Calculated properties

Formula	Symmetry	Functional	Unscreened plasma energy of free electrons [eV]	Least unscreened plasma energy over polarisations [eV]	Lowest plasmon [eV]	Sunlight absorbed by an opaque piece [%]	Daylight through a 10 nm film [%]	Width of hyperbolic range [eV]
Y2IrGa2	#12	r2SCAN	2.77	2.07	14.10	48	29	0.00
Bi3O3S	R-3	r2SCAN	1.77	1.58	9.77	69	69	0.00